Calculated properties

As3Se4 [R-3m], two-dimensional structure, 1 monolayer / r²SCAN+D3(BJ) / formation energy 0.0 eV/atom